Calculated properties

| formula | symmetry | case | method | remark | mean magnitude of the group velocity on the Fermi surface [10⁵ m/s] |
|---|---|---|---|---|---|
| TaPd2Zn | P4/mmm | - | r2SCAN+rVV10 | doubtful | 5.782 |
| LuSi | Cmcm | at the lattice parameters of HfSi | optB88-vdW | doubtful | 4.153 |
| YO | P63/mmc | - | LAK | doubtful | 3.461 |
| PdAuSn | I4mm | - | r2SCAN meta-GGA | doubtful | 9.836 |